Calculated properties

diffusion of the interstitial C along the coincidence interface of tetragonal MoSi2(110) with Ti(0001), 4:9 surface cells in registry, relative rotation 0.1°, titanium strained by 2.8% and 2.5%
functional: r²SCAN
remark: this method missed its lab check; an idealized interface; the defect probably lies lower away from the interface
[-111] migration barrier: 1.36 eV
in-plane diffusion barrier normal to [-111]: 1.36 eV
minimum migration barrier over directions, relative to the bulk value: 0.84 eV
migration barrier in the easiest direction minus the bulk's, plus the segregation energy: -4.40 eV

Ta4N5 (I4/m), Re migration by the interstitial mechanism
functional: RPBE on r2SCAN geometries
remark: not checked against measurements; a lower path may be missing
migration barrier in all three dimensions: 4.45 eV
solution energy at the highest saddle point, relative to bulk Re: 8.35 eV

zinc-blende InP (F-43m), Hf migration by the interstitial mechanism, path: the lowest for long-range travel, charge +2
functional: HSE
migration energy barrier: 1.39 eV

wurtzite beryllium oxide, Ca hopping between interstitial positions, path: the lowest for long-range travel within one plane, charge +2
functional: GGA-PBEsol
remark: depends on the cell's size; not checked against measurements
migration energy barrier: 1.81 eV
migration volume (positive if pressure raises the barrier): 0.0 Å^3
rate of change of the diffusion barrier with equibiaxial tensile strain in the (001) plane: 203 meV/%
minimum strain derivative of the migration barrier over orientations, uniaxial stress along [100] (tensile strain positive): 65 meV/%
(∂E_m/∂ε)_max over orientations, uniaxial stress along [100], tension positive: 81 meV/%

Ta (tantalum) (P4_2/mnm, #136), Pd hopping between interstitial positions
functional: optB86b-vdW on r2SCAN geometries
remark: not checked against measurements; activation energies built on it missed their lab check
migration barrier in all three dimensions: 1.08 eV

V2AlC (P63/mmc), Li migration by the vacancy mechanism, on Al's site, paired with a vacancy of Al
functional: RPBE on r2SCAN geometries
remark: not checked against measurements; activation energies built on it missed their lab check
migration barrier within the (001) plane: 0.79 eV
highest saddle-point energy for solute jumps, relative to the most stable solute–vacancy pair: 0.77 eV

TaN (P-6m2), Na migration by the interstitial mechanism
functional: r²SCAN
remark: not checked against measurements
migration barrier E_m (∥ [001]): 2.92 eV
migration barrier in all three dimensions: 3.24 eV
solution energy at the highest saddle point, relative to bulk Na: 13.96 eV

TiSi2 (titanium disilicide) (Cmcm, #63), Mo diffusion via vacancies, substituting for Ti, with an Ti vacancy partner, cell setting a < c < b
functional: RPBE on r2SCAN geometries
remark: not checked against measurements; activation energies built on it missed their lab check
migration barrier E_m (∥ [001]): 4.89 eV
upper bound on the migration barrier within the (010) plane: 5.08 eV
upper bound on the 3D migration barrier: 6.40 eV
highest saddle-point energy for solute jumps, relative to the most stable solute–vacancy pair: 4.91 eV

NbAl3 (niobium trialuminide) (I4/mmm, #139), Ti diffusion via vacancies, on the Al sublattice, in a pair with one Al vacancy
functional: RPBE on r2SCAN geometries
remark: not checked against measurements; an upper bound; activation energies built on it missed their lab check
migration barrier within the (001) plane: 1.23 eV
upper bound on the 3D migration barrier: 1.45 eV
highest saddle-point energy for solute jumps, relative to the most stable solute–vacancy pair: 0.84 eV

MoC (molybdenum monocarbide) (P-6m2, #187), Ga hopping between interstitial positions
functional: RPBE on r2SCAN geometries
remark: not checked against measurements
migration barrier within the (001) plane: 1.19 eV
upper bound on the 3D migration barrier: 4.21 eV
solution energy at the highest saddle point, relative to bulk Ga: 8.34 eV

diffusion of the pair of substitutional S and a vacancy on Si sites along the (112)[1-10] symmetric tilt grain boundary in C11b MoSi2
functional: RPBE
remark: not checked against measurements
[1-10] migration barrier: 2.09 eV
[11-1] migration barrier: 2.91 eV
minimum migration barrier over directions, relative to the bulk value: 1.04 eV
migration barrier in the easiest direction minus the bulk's, plus the segregation energy: -1.02 eV

NbN (niobium nitride) (P-6m2, #187), Ir hopping between interstitial positions
functional: PBEsol on r2SCAN geometries
remark: not checked against measurements
migration barrier within the (001) plane: 1.86 eV
upper bound on the 3D migration barrier: 2.81 eV
solution energy at the highest saddle point, relative to bulk Ir: 13.25 eV